Crystal; Space group; Functional; Remark; Enthalpy of formation [eV/atom]
SrSc2HfO6; R32; SevenNet-0 (machine-learned potential); -; -3.28
ordered Sr0.5Ba0.5TiO3; Pmm2; GGA-PBEsol; -; -3.25
Pb4C3Ge; P-4m2; PET-OMAD-S (machine-learned potential); -; 1.26
RbKBrI; P4/mmm; revPBE+D3; -; -1.93
ordered Sc2OsIn0.5Al0.5; Pmmm; LAK; doubtful: it includes the strain energy of another functional's geometry; -0.59
WC-type molybdenum monophosphide; -; RPBE; -; -0.64
Mo2RhPt; P3m1; GGA-PBE; -; 0.02
gallium bismide (GaBi); P4/mmm; GGA-PBEsol; -; 0.07